{"compound": "Mg2GdPt9", "space_group": "R-3m", "method": "PET-OMat-S (machine-learned potential)", "enthalpy of formation [eV per atom]": -0.63}
{"compound": "InSe", "space_group": "#139", "experiment": "InSe (phase not stated): formation enthalpy = -118 kJ/mol (powder, 298.15 K, uncertainty 13 kJ/mol, auxiliary data not documented, oxygen combustion calorimetry)", "method": "r²SCAN", "enthalpy of formation [eV per atom]": -0.60}